DFT results

low-density a-InGaZnO4 model with ρ = 4.75 g·cm⁻³, In atom (neighbours O at 2.09, 2.10, 2.12, 2.13 and 2.13 Å; nearest metal Ga at 3.19 Å), melt-quench model no. 3, without defects by r²SCAN ΔSCF (remark: not checked against measurements; a learned potential made the glass) → indium 3d core-level binding energy minus its mean value in the film without defects -0.35 eV